Computed values

DFT (r2SCAN) gives a P atom occupying a N lattice site in β-trisilicon tetranitride (P6<sub>3</sub>/m) (N sublattice position coordinated by 3 Si atoms, mean separation 1.74 Å, total spin magnetization 1 μB (charge state -1), 0 μB (charge state -2), metastable state of the -1 defect) (remark: one charge is never the lowest (negative U); this method missed its lab check) a double acceptor level (1−/2−) above E<sub>v</sub> of 3.12 eV and a double acceptor level (1−/2−) below E<sub>c</sub> of 1.87 eV.

ωB97X-D3(BJ) predicts that gaseous Te(OMe)2⁺ (doublet, cation of: dimethoxotellurium) has a minimum center–ligand bond length r(Te–O) of 1.860 Å, a longest Te–O distance from the central atom to a ligand of 1.877 Å and an angle subtended at Te by two O atoms of 96 degrees.